DFT results

## baddeleyite (ZrO2), C-Ga pair (C_O–Ga_Zr), charge +2, spin 1/2, on the O site with 3 Zr at a mean 2.09 Å, about C1 symmetry, nucleus: Zr with 6 O at 2.02 to 2.28 Å and 1 C at 2.68 Å, 2.68 Å from the atom with the most spin
PBEsol on HSE06 geometries results
⁹¹Zr quadrupole coupling constant CQ: -58.0 MHz
integrated spin magnetization in the atom's Voronoi volume: 0.159 electrons

## ZrHfO4 [Pc, monoclinic], Sr-Sr pair (Sr_Hf–Sr_Hf), polar orthorhombic phase, Hf and Zr in alternate (001) planes, charge -1, spin 1/2, about C1 symmetry, nucleus: Zr with 7 O at 2.02 to 2.29 Å, 3.99 Å from the atom with the most spin
HSE06 results
remark: this charge is never the stable one
⁹¹Zr quadrupole coupling constant CQ: 23.3 MHz
electric field gradient asymmetry parameter: 0.89
integrated spin magnetization in the atom's Voronoi volume: 0.010 electrons
s contribution to the site's PAW-sphere spin magnetisation: 0.003 electrons
net p-electron spin within the atom's projector augmented-wave sphere: 0.003 electrons
d contribution to the site's PAW-sphere spin magnetisation: 0.004 electrons